Calculated properties

Within HSE, FrCs5H2F4 (C2/m) (remark: doubtful: it includes the strain energy of another functional's geometry) is found to have a formation energy referenced to the P-3m1 phases of Fr3HF2 and Cs3HF2 of 1.510 meV per atom.